formula & case & functional & shortest bond distance around Ca at the energetically preferred domain-wall site [angstrom] & Bader charge of Ca at its most stable site at the domain wall [e] & shortest bond distance around Ca in the more stable domain [angstrom] & Bader charge of Ca in its preferred domain [e] \\
\hline
Ca-for-Pb substitution at the (100) 180° domain wall of tetragonal PbTiO$_3$ & under SrTiO$_3$ epitaxial constraint on a and b, charge state 0, defect at (0, 0, 0) in paraelectric-cell coordinates, wall area per defect 65 Å² & r²SCAN+rVV10 & 2.44 & 1.63 & 2.45 & 1.63 \\